Computed values

Bi₂InS₄I (No. 12) by r2SCAN => electron effective mass 0.37 m_e
ordered Ba₀.₂₅Sr₀.₇₅PtTe (No. 12), [010] axis strained uniaxially by +0.5% by r2SCAN => volume 27.3 Å³/atom